DFT results

amorphous InGaZnO4 (cooled at 3 K/ps), Ga atom (bonded to 5 O at 1.87 to 2.13 Å), defect-free, quenched sample 8 by r2SCAN with semicore states (remark: such values missed their lab check; a learned potential made the glass) => NQCC C_Q for Ga-71 14.0 MHz